First-principles data

r2SCAN predicts that the Hf–H complex (Hf_Al–H_i) in theta-Al2O3 (charge -1, Cs symmetry, local vibrational mode: the highest of 3) has a harmonic wavenumber ν̃ of 1721 cm-1, a harmonic frequency calculated in the 100-atom host supercell with one k-point of 1739 cm-1 and an ω_harm (defect H → D) of 1239 cm-1.
rev-vdW-DF2 gives the band of the Si-O stretch of OH bonded to Si (mixed with the bend of OH bonded to Si; motion of the slab's own bonds; the higher in wavenumber of 2 such; one mode per cell) at the reacting site before the step O-H* + Si(nPr)(OMe)3 → O-Si(OMe)3* + C3H8 on amorphous SiO2 with a surface OH density of 4.1 nm⁻² (1.5 nm² supercell) (remark: one small patch, and a learned potential made the glass) an avg. bond length (stretching bonds) of 1.607 angstrom.
RPBE//rev-vdW-DF2 predicts that cyclo[CCH2CH2CHCHCH2CH2CH] on Rh(211) at a preadsorbed O coverage of 15.0 nm⁻² (1.07 nm² surface supercell) (remark: the same calculation in rev-vdW-DF2 missed its lab check on clean surfaces; the surface itself rearranges; the search may have missed a lower arrangement of the layer) has an energy of formation from CH4(g) and H2(g) of 9.93 eV and a change in E_ads with respect to the pristine surface (positive = less strongly bound) of 1.15 eV.
r2SCAN predicts that an O atom (neighbours Ga at 1.79 Å (which has 4 O), Zn at 1.96 Å (4 O), Zn at 1.98 Å (3 O); 2.68 Å from the defect) at an O vacancy holding one H (charge 0; as H on metal; the missing O was bonded to 1 Ga and 3 Zn; nearest metals Zn at 1.9 Å, Zn at 2.1 Å, Ga at 2.1 Å, Zn at 3.0 Å and Ga at 3.3 Å) in amorphous Ga-Zn oxide (Ga:Zn = 1:1) (remark: a learned potential made the glass; the structure isn't a minimum in HSE06; it may ionize in a larger cell; this form is never the stable one in HSE06) has a s-projected atomic spin population (PAW sphere) of 0.004 electrons and a p-orbital spin population in the atom's PAW sphere of 0.019 electrons.
r²SCAN+rVV10 predicts that a C atom (bonded to 3 H and Pt, and to Hf of the surface) of intact adsorbed Pt(MeCp)Me3 on HfO2(-111) (monoclinic, clean surface) (coverage 0.76 × 10¹⁴ cm⁻²) has a shortest C–H bond length of 1.09 angstrom, a longest C–H bond length of 1.10 angstrom, a length of the C–Pt bond of 2.05 angstrom, a d(C–Hf_surf) of 2.89 angstrom and a z − z(top heavy atom of the adsorbate-free surface) of 1.5 angstrom.
r2SCAN predicts that an O atom (bonded to 3 In at 2.11 Å) in a-InGaZnO (In:Ga:Zn = 4:1:1) (sample 5, generated by quenching, no defect introduced) (remark: such values missed their lab check; a learned potential made the glass) has a ¹⁷O NMR quadrupolar coupling parameter C_Q of 3.48 MHz and a quadrupole asymmetry parameter η of 0.53.
rev-vdW-DF2 predicts that adsorbed SiH3SiH2 on tetragonal MoSi2(112) (Si termination, 6.5 Br/nm² preadsorbed) (1.24 nm² surface supercell) (remark: this method missed its lab check on clean surfaces; the surface itself rearranges; the layer rearranges into a higher form than its reference, and a lower one may exist; the layer has a lower arrangement that the search missed) has an energy of formation from SiH4(g) and H2(g) of -0.12 eV and a change in E_ads with respect to the pristine surface (positive = less strongly bound) of 0.80 eV.
r²SCAN+rVV10 predicts that initially bare NbN(100) with 7.7 N per 100 Å² replaced by O (surface unit cell of 0.78 nm²) (remark: a rebuilt layer, which a real surface needn't reach; from a provisional projection) has a ⟨ICOHP⟩ of intact Nb–N back bonds, before modification, surface Nb sites taking up 1 added O of -3.29 eV and a bond-averaged ICOHP for intact back bonds from surface Nb with 1 added O to neighboring N, after modification of -3.41 eV.